First-principles data

compound, space group, case, theory, theoretical electronic band gap [eV]
Al6 Se1 Te7, "Pm, no. 6", at 1.5 GPa, r²SCAN+D3(BJ), 0.00
MgBeHg4S6, Cm, -, TASK, 1.83
Cl6 Hg1 Si1, "R-3, no. 148", -, evGW0@r²SCAN, 3.49
O4 Ti1 V1, "I-4m2, no. 119", -1.5% biaxial strain in the (001) plane, LAK, 0.00
Pb2 Te3, "P1, no. 1", -, hybrid DFT (HSE06), 1.05
Cd2 Hg2 Mg1 Te5, "Imm2, no. 44", +3% biaxial strain in the (001) plane, optB88-vdW, 0.21
Br3 Cd1 Li1, "C2/m, no. 12", -, ωB97X, 8.68
anti-ThCr2Si2-type Gd2BiO2, -, -, PBEsol+U, 0.00
Co1 Nb15, "Cmmm, no. 65", -1.6% uniaxial strain along [010], DFT (PBEsol), 0.00
CuAl2-type In2Cu, I4/mcm, -, DFT (r2SCAN), 0.00
Ge6 Nb1 Ni6, "P6/mmm, no. 191", -, hybrid DFT (HSE06), 0.00
Hf2 In1 Sc4 Tl1, "P4/mmm, no. 123", +1.5% biaxial strain in the (001) plane, DFT (r2SCAN), 0.00